Simulation summary

compound; space group; system; method; result
B4 zinc oxide; -; ε_biax = -1% in the (10-10) plane; PET-OMAD-S (machine-learned potential); lowest Γ-point phonon frequency excluding acoustic modes (imaginary reported as negative) 83.59 cm⁻¹
MgTe; F-43m; -; GGA-PBEsol; "κl,avg (300 K) 11.02 W/mK; average lattice thermal conductivity of the isotopically pure crystal at 300 K 11.37 W/mK"